1. triclinic Bi2 Ni1 O5 (P1): r2SCAN+U+rVV10 magnetic moment 0.00 μB per atom
2. monoclinic Cr1 Ga2 Ni2 (P2/m): r2SCAN (remark: the magnetic order is undecided) magnetic moment 0.07 μB per atom
3. tetragonal Au2 O6 Ru1 (P42/mnm): r2SCAN magnetic moment 0.00 μB per atom
4. orthorhombic Ge5 Te3 (Cmcm): r2SCAN+rVV10 magnetic moment 0.00 μB per atom
5. Sc5C2 (R-3m): r2SCAN (remark: the magnetic order is undecided) magnetic moment 0.14 μB per atom
6. hexagonal Dy1 Ge3 Ti1 (P63/mmc): r2SCAN (remark: 4f moments left out) magnetic moment 0.00 μB per atom
7. monoclinic Ca1 Ru1 Sb2 Te6 (Pm): r2SCAN magnetic moment 0.00 μB per atom
8. orthorhombic Al1 Ir1 Mn4 (Amm2): r2SCAN magnetic moment 0.00 μB per atom
9. rhombohedral In4C4PH12F13 (R3m): r2SCAN magnetic moment 0.00 μB per atom
10. trigonal Ga1 K1 O4 Si1 (P31c): r2SCAN magnetic moment 0.00 μB per atom
11. hexagonal Te3 Y1 Zr2 (P-6m2): r2SCAN+rVV10 (remark: the magnetic order is undecided) magnetic moment 0.14 μB per atom
12. orthorhombic Bi2 In1 O7 Os1 (Amm2): r2SCAN magnetic moment 0.00 μB per atom
13. Cu8Si (Fm-3m): r2SCAN magnetic moment 0.00 μB per atom
14. SnMoO3 (R3m): r2SCAN+rVV10 magnetic moment 0.29 μB per atom
15. PmScSiO5 (P4/nmm): r2SCAN (remark: 4f moments left out) magnetic moment 0.00 μB per atom
16. orthorhombic Ga1 Ti1 V5 Zn1 (Cmmm): r2SCAN magnetic moment 0.00 μB per atom
17. hexagonal ordered CoIn0.5Al0.5O3 (P63/mcm): r2SCAN+U magnetic moment 0.00 μB per atom
18. orthorhombic Co1 N4 Nb1 Sr3 (P212121): r2SCAN (remark: the magnetic order is undecided) magnetic moment 0.22 μB per atom
19. CoPdS2 (Pmmm): r2SCAN magnetic moment 0.00 μB per atom
20. tetragonal Ge4 La5 Y1 (I4/mcm): r2SCAN (remark: the magnetic order is undecided) magnetic moment 0.13 μB per atom
21. monoclinic Ca5 N6 Ru2 (C2/c): r2SCAN magnetic moment 0.00 μB per atom
22. triclinic O5 Rh2 Zr1 (P-1): r2SCAN magnetic moment 0.00 μB per atom
23. Ge2TaO6 (Pc): r2SCAN magnetic moment 0.00 μB per atom
24. orthorhombic Cu1 Ir1 Ti6 (Pmna): r2SCAN (remark: the magnetic order is undecided) magnetic moment 0.14 μB per atom